Simulation summary

compound	space group	functional	rigidity modulus [GPa]	tensile modulus [GPa]
Li₅Cr₆O₁₂	C2/c, no. 15	r2SCAN+U	88	217